{"formula": "MnCu3Al6", "sg": "P3m1", "case": "(11-20) surface, 8.2 Å film", "xc": "MACE-MPA-0 (machine-learned potential)", "surface energy [J m⁻²]": 1.18}